Simulation summary

Crystal; Symmetry; Theory; Result
MnScAlS₂Se₂; No. 1; LDA; V/N 23.4 Å³ per atom
CaMg₂Ag₂; No. 139; PET-MAD-S 1.6 (machine-learned potential); V/N 23.3 Å³ per atom
Ag3Si2; R-3m; MS-PBEl; V/N 16.1 Å³ per atom
NbMo₄Pt₂Cu; No. 115; PBEsol; "N(E) within ~0.2 eV of EF 0.753 states/eV per atom; Hill shear modulus 78.63 GPa; aggregate Young's modulus Y (VRH) 214.5 GPa; single-crystal elastic constant C11 469.1 GPa; single-crystal elastic constant C12 184.1 GPa; single-crystal elastic constant C13 147.6 GPa"